Relaxed structures from a DFT study of interstitial Al at the perfect screw dislocation in Si (Fd-3m)

They can include metastable forms and reference structures, such as a clean host or a free molecule. Learned potentials proposed many of the starting structures, and made any amorphous part.

The defect in the dipole's cell (AlSi576, net moment 1 μB), relaxed in r2SCAN:
577
Lattice="20.3435 -18.8596 1.9249 19.8426 18.8596 -1.9245 0 0 15.3992" pbc="T T T"
Si 28.891 9.815 -0.953
Si 13.285 8.969 -0.697
Si 26.656 9.075 -0.734
Si 13.279 6.612 -0.63
Si 15.506 9.77 -0.556
Si 24.413 13.012 -0.573
Si 17.763 5.875 -0.463
Si 24.435 5.928 -0.53
Si 19.981 6.682 -0.45
Si 19.975 9.039 -0.493
Si 22.196 9.845 -0.534
Si 15.507 12.127 -0.525
Si 22.191 12.203 -0.481
Si 17.724 12.932 -0.443
Si 17.79 3.521 -0.321
Si 17.705 15.287 -0.305
Si 19.915 16.104 -0.284
Si 13.57 -0.455 0.049
Si 15.735 0.361 -0.03
Si 39.063 0.386 0.017
Si 19.847 18.456 -0.034
Si 5.6 0.442 0.086
Si 28.755 0.56 0.314
Si 24.641 -3.506 0.392
Si 13.505 -2.813 0.36
Si 5.487 2.786 0.361
Si 34.527 3.474 0.4
Si 26.861 -2.699 0.532
Si 32.309 2.657 0.525
Si 11.32 -3.703 0.645
Si 7.719 3.51 0.609
Si 11.308 -6.022 0.72
Si 7.711 5.885 0.703
Si 29.147 -6.671 0.832
Si 30.013 6.672 0.851
Si 30.022 9.03 0.924
Si 9.056 -6.686 1.046
Si 9.926 6.653 1.047
Si 9.927 9.017 0.966
Si 31.37 -5.921 1.164
Si 27.747 3.694 1.24
Si 27.759 6.012 1.17
Si 12.163 9.76 1.187
Si 25.544 9.855 1.237
Si 31.364 -3.558 1.252
Si 12.203 2.677 1.349
Si 14.412 5.838 1.338
Si 25.546 12.218 1.301
Si 6.764 -2.664 1.382
Si 16.632 6.643 1.437
Si 23.321 6.709 1.406
Si 16.628 9 1.386
Si 23.318 9.066 1.374
Si 18.849 9.805 1.432
Si 14.386 12.906 1.389
Si 4.545 -3.486 1.504
Si 33.586 -2.804 1.532
Si 25.564 2.796 1.529
Si 14.425 3.482 1.488
Si 21.102 5.904 1.482
Si 18.842 12.16 1.476
Si 21.059 12.968 1.467
Si 10.286 -0.55 1.604
Si 18.913 2.735 1.638
Si 21.124 3.548 1.615
Si 21.03 15.321 1.611
Si 33.509 -0.458 1.841
Si 25.491 0.437 1.846
Si 23.327 -0.38 1.919
Si 2.196 0.416 1.913
Si 12.405 0.353 1.883
Si 18.983 0.385 1.908
Si 35.722 0.357 1.935
Si 16.778 -0.433 1.956
Si 6.678 -0.34 2.032
Si 19.158 -16.122 2.187
Si 21.369 -15.306 2.206
Si 21.278 -3.54 2.207
Si 16.832 -2.786 2.186
Si 21.348 -12.951 2.335
Si 19.09 -6.701 2.338
Si 21.308 -5.894 2.347
Si 14.62 -3.591 2.291
Si 23.487 -2.722 2.252
Si 35.659 2.702 2.274
Si 4.361 3.575 2.287
Si 16.884 -12.22 2.377
Si 23.567 -12.148 2.409
Si 16.877 -9.862 2.426
Si 23.566 -9.791 2.44
Si 19.099 -9.057 2.382
Si 14.633 -5.946 2.421
Si 14.66 -13.023 2.47
Si 25.789 -6.63 2.509
Si 10.155 -2.774 2.513
Si 12.415 -9.092 2.626
Si 25.786 -8.984 2.575
Si 12.418 -6.743 2.632
Si 28.033 -3.5 2.571
Si 31.155 3.487 2.565
Si 28.025 -5.866 2.694
Si 8.813 2.867 2.655
Si 31.152 5.851 2.701
Si 28.767 0.58 2.785
Si 8.712 0.561 2.934
Si 28.893 9.83 2.903
Si 7.936 -5.867 3.038
Si 11.059 5.848 3.04
Si 32.512 -6.747 3.099
Si 28.905 2.881 3.08
Si 26.654 6.733 3.149
Si 26.659 9.086 3.142
Si 7.948 -3.498 3.157
Si 30.25 -2.803 3.182
Si 11.061 3.482 3.182
Si 13.288 6.623 3.222
Si 13.286 8.98 3.151
Si 24.437 5.935 3.328
Si 15.508 9.776 3.295
Si 22.193 9.839 3.314
Si 15.505 12.132 3.326
Si 24.41 13 3.267
Si 34.716 -3.6 3.446
Si 17.756 5.867 3.385
Si 19.976 6.677 3.396
Si 19.972 9.033 3.355
Si 22.189 12.196 3.365
Si 17.722 12.937 3.408
Si 3.395 -2.718 3.487
Si 15.563 2.697 3.473
Si 17.779 3.511 3.524
Si 24.452 3.58 3.453
Si 17.693 15.292 3.549
Si 36.926 -2.788 3.56
Si 22.242 2.77 3.561
Si 19.905 16.106 3.571
Si 26.76 -0.332 3.722
Si 3.241 -0.378 3.827
Si 36.878 -0.435 3.812
Si 15.604 0.355 3.83
Si 22.289 0.42 3.834
Si 19.837 18.456 3.842
Si 13.379 -0.46 3.931
Si 20.1 -0.402 3.86
Si 32.484 0.346 3.866
Si 5.407 0.437 3.902
Si 39.084 0.383 3.852
Si 30.353 -0.585 4.011
Si 22.494 -16.093 4.106
Si 18.033 -15.345 4.146
Si 17.952 -3.571 4.126
Si 20.163 -2.754 4.103
Si 24.638 -3.483 4.237
Si 13.491 -2.805 4.209
Si 5.472 2.795 4.212
Si 18.009 -12.989 4.281
Si 24.688 -12.93 4.336
Si 20.229 -12.18 4.27
Si 20.223 -9.822 4.309
Si 22.445 -9.016 4.35
Si 15.757 -6.728 4.334
Si 22.441 -6.657 4.297
Si 17.975 -5.925 4.257
Si 34.518 3.481 4.26
Si 13.54 -12.242 4.44
Si 15.759 -9.084 4.367
Si 24.663 -5.847 4.391
Si 26.856 -2.658 4.351
Si 32.294 2.674 4.397
Si 26.911 -12.149 4.506
Si 13.541 -9.889 4.505
Si 26.912 -9.794 4.516
Si 11.26 -3.527 4.46
Si 7.658 3.684 4.495
Si 11.268 -5.901 4.557
Si 7.67 6.003 4.568
Si 29.149 -6.684 4.684
Si 30.02 6.656 4.693
Si 29.142 -9.043 4.761
Si 9.932 9.023 4.816
Si 30.021 9.018 4.768
Si 9.052 -6.667 4.905
Si 9.922 6.665 4.892
Si 31.399 -6.015 5.009
Si 27.795 5.913 5.025
Si 12.169 9.752 5.049
Si 31.411 -3.689 5.087
Si 27.795 3.55 5.102
Si 25.53 9.876 5.09
Si 6.774 -2.696 5.202
Si 12.213 2.648 5.227
Si 14.41 5.83 5.191
Si 16.629 8.997 5.235
Si 23.313 9.069 5.225
Si 25.532 12.228 5.157
Si 14.388 12.905 5.247
Si 4.553 -3.503 5.341
Si 14.433 3.467 5.345
Si 21.096 5.908 5.331
Si 16.632 6.638 5.288
Si 23.313 6.712 5.256
Si 18.851 9.804 5.28
Si 18.847 12.161 5.323
Si 21.066 12.971 5.315
Si 33.602 -2.829 5.378
Si 25.577 2.794 5.379
Si 8.691 0.532 5.454
Si 18.906 2.736 5.483
Si 21.116 3.553 5.462
Si 21.042 15.327 5.455
Si 33.639 -0.48 5.701
Si 6.572 -0.371 5.735
Si 18.966 0.385 5.731
Si 25.686 0.449 5.668
Si 16.778 -0.436 5.758
Si 23.461 -0.367 5.765
Si 2.199 0.415 5.813
Si 35.808 0.352 5.793
Si 12.3 0.322 5.878
Si 19.165 -16.126 6.034
Si 16.826 -2.786 6.026
Si 21.377 -15.314 6.053
Si 14.616 -3.595 6.136
Si 21.29 -3.529 6.061
Si 23.506 -2.711 6.109
Si 35.669 2.694 6.118
Si 4.358 3.574 6.143
Si 21.355 -12.957 6.184
Si 16.883 -12.215 6.23
Si 19.101 -9.052 6.235
Si 19.095 -6.695 6.192
Si 21.315 -5.886 6.2
Si 14.661 -13.02 6.329
Si 23.574 -12.152 6.259
Si 16.879 -9.857 6.278
Si 23.569 -9.795 6.289
Si 14.633 -5.95 6.262
Si 12.409 -9.089 6.448
Si 25.797 -9.01 6.418
Si 12.41 -6.732 6.434
Si 25.793 -6.645 6.353
Si 28.008 -3.484 6.39
Si 8.822 2.755 6.362
Si 31.136 3.487 6.437
Si 28.02 -5.857 6.537
Si 10.165 -2.883 6.506
Si 30.334 -0.512 6.512
Si 31.141 5.855 6.559
Si 28.891 9.816 6.747
Si 10.267 -0.578 6.783
Si 7.919 -5.862 6.897
Si 30.249 -2.839 6.926
Si 11.043 5.846 6.883
Si 32.523 -6.763 6.968
Si 7.917 -3.497 7.036
Si 28.911 2.818 7.032
Si 11.03 3.478 7.004
Si 26.649 6.731 6.96
Si 13.287 8.964 7.005
Si 26.655 9.079 6.969
Si 13.281 6.609 7.071
Si 15.507 9.768 7.145
Si 24.413 13.011 7.128
Si 17.763 5.875 7.238
Si 24.435 5.931 7.169
Si 19.981 6.683 7.25
Si 19.975 9.039 7.207
Si 22.196 9.845 7.166
Si 15.509 12.125 7.175
Si 22.191 12.203 7.219
Si 34.708 -3.6 7.31
Si 3.416 -2.719 7.328
Si 15.581 2.703 7.331
Si 24.446 3.576 7.297
Si 17.727 12.931 7.257
Si 36.918 -2.791 7.424
Si 22.235 2.769 7.402
Si 17.79 3.521 7.379
Si 17.708 15.286 7.394
Si 19.917 16.104 7.414
Si 32.383 0.33 7.602
Si 22.283 0.416 7.637
Si 13.569 -0.454 7.749
Si 3.375 -0.376 7.685
Si 20.078 -0.403 7.686
Si 26.667 -0.368 7.717
Si 36.87 -0.441 7.7
Si 15.734 0.362 7.671
Si 39.06 0.384 7.717
Si 19.853 18.456 7.663
Si 5.599 0.442 7.784
Si 20.155 -2.754 7.949
Si 28.768 0.614 7.895
Si 22.489 -16.091 7.967
Si 18.038 -15.344 7.992
Si 17.944 -3.566 7.973
Si 18.012 -12.989 8.129
Si 20.231 -12.181 8.116
Si 22.442 -6.661 8.147
Si 17.967 -5.922 8.106
Si 24.643 -3.499 8.09
Si 13.505 -2.813 8.06
Si 5.487 2.787 8.06
Si 34.519 3.458 8.101
Si 24.691 -12.929 8.196
Si 20.225 -9.825 8.157
Si 15.754 -9.083 8.218
Si 22.446 -9.018 8.198
Si 15.748 -6.726 8.185
Si 24.665 -5.858 8.238
Si 26.865 -2.691 8.227
Si 32.291 2.652 8.234
Si 13.529 -12.23 8.293
Si 11.32 -3.703 8.345
Si 7.719 3.51 8.308
Si 26.906 -12.129 8.403
Si 13.527 -9.866 8.353
Si 26.91 -9.779 8.392
Si 11.308 -6.022 8.421
Si 7.712 5.886 8.402
Si 29.151 -6.672 8.527
Si 30.014 6.669 8.55
Si 29.145 -9.035 8.61
Si 30.021 9.028 8.624
Si 9.056 -6.685 8.746
Si 9.927 6.655 8.746
Si 9.928 9.019 8.665
Si 31.387 -5.96 8.839
Si 27.744 3.685 8.935
Si 27.761 6.006 8.87
Si 12.165 9.761 8.887
Si 25.545 9.853 8.941
Si 31.355 -3.596 8.963
Si 12.204 2.677 9.049
Si 14.411 5.842 9.042
Si 25.546 12.217 9.003
Si 6.765 -2.664 9.081
Si 16.632 6.644 9.138
Si 23.321 6.709 9.106
Si 16.628 9.001 9.087
Si 23.318 9.066 9.074
Si 18.849 9.805 9.132
Si 14.387 12.915 9.084
Si 4.546 -3.486 9.204
Si 33.575 -2.802 9.231
Al 30.615 -0.747 9.24
Si 25.56 2.799 9.229
Si 14.425 3.484 9.19
Si 21.102 5.904 9.182
Si 18.842 12.159 9.176
Si 21.059 12.968 9.167
Si 10.285 -0.55 9.304
Si 18.914 2.735 9.337
Si 21.124 3.548 9.315
Si 21.032 15.321 9.31
Si 33.525 -0.445 9.533
Si 25.497 0.443 9.549
Si 23.333 -0.38 9.618
Si 2.199 0.417 9.611
Si 12.404 0.353 9.583
Si 18.984 0.385 9.604
Si 16.779 -0.433 9.654
Si 6.678 -0.339 9.73
Si 35.752 0.352 9.659
Si 19.156 -16.124 9.888
Si 21.368 -15.306 9.906
Si 21.279 -3.54 9.907
Si 16.832 -2.786 9.885
Si 21.349 -12.951 10.035
Si 19.09 -6.703 10.038
Si 21.309 -5.895 10.047
Si 14.62 -3.591 9.99
Si 23.49 -2.723 9.953
Si 35.657 2.697 9.978
Si 4.362 3.577 9.986
Si 16.88 -12.226 10.078
Si 23.568 -12.146 10.108
Si 16.875 -9.867 10.126
Si 23.57 -9.787 10.139
Si 19.097 -9.06 10.082
Si 14.633 -5.946 10.121
Si 14.655 -13.035 10.171
Si 25.8 -6.621 10.208
Si 10.155 -2.774 10.213
Si 12.414 -9.093 10.325
Si 25.791 -8.978 10.273
Si 12.418 -6.744 10.332
Si 28.034 -3.481 10.259
Si 31.151 3.481 10.269
Si 28.04 -5.852 10.392
Si 8.814 2.868 10.355
Si 31.146 5.846 10.402
Si 28.729 0.546 10.594
Si 8.711 0.562 10.633
Si 28.893 9.828 10.603
Si 7.936 -5.867 10.738
Si 11.06 5.85 10.74
Si 32.517 -6.748 10.795
Si 28.904 2.862 10.771
Si 26.662 9.076 10.844
Si 7.947 -3.498 10.857
Si 30.242 -2.761 10.885
Si 11.061 3.483 10.881
Si 13.286 6.631 10.926
Si 26.658 6.719 10.855
Si 13.282 8.992 10.858
Si 24.436 5.933 11.028
Si 15.506 9.781 10.995
Si 22.193 9.839 11.014
Si 15.502 12.139 11.025
Si 24.41 13.001 10.967
Si 34.719 -3.588 11.144
Si 17.756 5.868 11.085
Si 19.976 6.677 11.096
Si 19.972 9.033 11.055
Si 22.189 12.196 11.065
Si 17.722 12.937 11.109
Si 3.397 -2.717 11.187
Si 15.563 2.697 11.173
Si 17.779 3.511 11.224
Si 24.45 3.578 11.155
Si 17.699 15.292 11.247
Si 36.934 -2.787 11.259
Si 22.241 2.768 11.261
Si 19.91 16.107 11.27
Si 3.243 -0.377 11.526
Si 26.714 -0.359 11.451
Si 36.911 -0.438 11.523
Si 15.604 0.354 11.529
Si 22.285 0.418 11.531
Si 19.849 18.456 11.547
Si 13.379 -0.461 11.631
Si 20.098 -0.404 11.557
Si 32.449 0.347 11.575
Si 5.408 0.437 11.601
Si 39.106 0.385 11.556
Si 22.496 -16.093 11.804
Si 18.03 -15.347 11.847
Si 17.951 -3.573 11.825
Si 20.162 -2.756 11.803
Si 24.637 -3.493 11.938
Si 13.491 -2.805 11.909
Si 5.474 2.796 11.911
Si 18.008 -12.991 11.982
Si 24.69 -12.929 12.035
Si 20.228 -12.181 11.97
Si 20.222 -9.824 12.009
Si 22.445 -9.019 12.049
Si 15.756 -6.73 12.033
Si 22.44 -6.66 11.996
Si 17.974 -5.927 11.956
Si 30.307 -0.548 11.992
Si 34.511 3.475 11.962
Si 13.536 -12.248 12.14
Si 15.757 -9.088 12.066
Si 24.663 -5.854 12.09
Si 26.858 -2.679 12.058
Si 32.281 2.675 12.109
Si 26.913 -12.146 12.205
Si 13.538 -9.894 12.204
Si 26.916 -9.79 12.215
Si 11.259 -3.528 12.159
Si 7.659 3.686 12.194
Si 11.267 -5.902 12.256
Si 7.671 6.006 12.267
Si 29.154 -6.677 12.383
Si 30.015 6.65 12.394
Si 29.145 -9.037 12.46
Si 9.932 9.028 12.515
Si 30.019 9.013 12.468
Si 9.052 -6.668 12.604
Si 9.924 6.669 12.591
Si 31.402 -6 12.697
Si 27.798 5.885 12.73
Si 31.428 -3.672 12.785
Si 27.805 3.509 12.821
Si 12.162 9.775 12.754
Si 25.531 9.874 12.788
Si 6.774 -2.695 12.902
Si 12.213 2.648 12.926
Si 14.409 5.831 12.89
Si 16.628 8.999 12.934
Si 23.313 9.067 12.925
Si 25.532 12.227 12.856
Si 14.385 12.914 12.947
Si 4.553 -3.502 13.042
Si 14.433 3.468 13.044
Si 21.096 5.907 13.031
Si 16.631 6.64 12.987
Si 23.313 6.711 12.957
Si 18.85 9.804 12.981
Si 18.846 12.161 13.023
Si 21.066 12.971 13.015
Si 33.613 -2.811 13.081
Si 25.574 2.785 13.08
Si 8.691 0.532 13.154
Si 18.905 2.735 13.183
Si 21.115 3.552 13.162
Si 21.042 15.327 13.156
Si 33.651 -0.458 13.403
Si 6.572 -0.371 13.435
Si 18.965 0.383 13.429
Si 25.651 0.443 13.385
Si 16.777 -0.438 13.456
Si 23.437 -0.375 13.469
Si 2.207 0.416 13.516
Si 35.821 0.359 13.481
Si 12.301 0.323 13.577
Si 19.168 -16.125 13.733
Si 16.825 -2.788 13.725
Si 21.379 -15.313 13.752
Si 14.615 -3.597 13.835
Si 21.288 -3.533 13.761
Si 23.503 -2.718 13.81
Si 35.674 2.7 13.817
Si 4.359 3.575 13.842
Si 21.356 -12.957 13.883
Si 16.879 -12.218 13.93
Si 19.099 -9.054 13.934
Si 19.093 -6.698 13.891
Si 21.313 -5.89 13.899
Si 14.655 -13.024 14.03
Si 23.575 -12.153 13.958
Si 16.876 -9.86 13.978
Si 23.569 -9.796 13.988
Si 14.632 -5.952 13.961
Si 12.407 -9.093 14.147
Si 25.796 -9.013 14.118
Si 12.409 -6.735 14.133
Si 25.791 -6.65 14.054
Si 28.015 -3.495 14.1
Si 8.822 2.756 14.061
Si 31.116 3.48 14.146
Si 28.018 -5.863 14.238
Si 10.165 -2.883 14.206
Si 31.133 5.849 14.262
Si 10.267 -0.578 14.482
Si 30.386 -0.538 14.486
Si 7.919 -5.862 14.596
Si 30.263 -2.866 14.628
Si 11.043 5.847 14.582
Si 32.508 -6.73 14.68
Si 7.917 -3.497 14.736
Si 11.03 3.479 14.703
Si 26.649 6.727 14.656
Si 28.905 2.761 14.769
Si 34.718 -3.592 15.008
Si 3.416 -2.719 15.029
Si 15.581 2.701 15.03
Si 24.447 3.573 14.999
Si 36.927 -2.786 15.119
Si 22.235 2.767 15.102
Si 32.425 0.332 15.311
Si 22.27 0.415 15.342
Si 3.377 -0.376 15.388
Si 20.069 -0.405 15.387
Si 26.653 -0.375 15.411
Si 36.873 -0.437 15.394
Si 20.153 -2.755 15.648
Si 22.491 -16.09 15.666
Si 18.041 -15.341 15.69
Si 17.942 -3.567 15.672
Si 18.013 -12.987 15.828
Si 20.232 -12.18 15.815
Si 22.438 -6.664 15.846
Si 17.966 -5.923 15.806
Si 24.691 -12.929 15.895
Si 20.224 -9.825 15.856
Si 15.752 -9.084 15.917
Si 22.445 -9.021 15.897
Si 15.747 -6.727 15.884
Si 24.661 -5.864 15.937
Si 13.523 -12.233 15.993
Si 26.906 -12.129 16.103
Si 13.524 -9.868 16.052
Si 26.91 -9.778 16.093
Si 29.146 -9.035 16.312
